Calculated properties

tetragonal HfSiO<sub>4</sub> (I4<sub>1</sub>/amd, no. 141), H interstitial neighboring P incorporated on the Si sublattice (H<sub>i</sub>–P<sub>Si</sub>), charge -1, spin 1/2, about C1 symmetry, nucleus: Si with 4 O at 1.63 to 1.64 Å, 3.32 Å from the atom with the most spin / HSE06 hybrid DFT (remark: this charge is never the stable one; the isotropic part lacks core polarization) / isotropic part of the ²⁹Si hyperfine tensor 2.33 MHz / b(²⁹Si) (A∥ = a + 2b) -1.14 MHz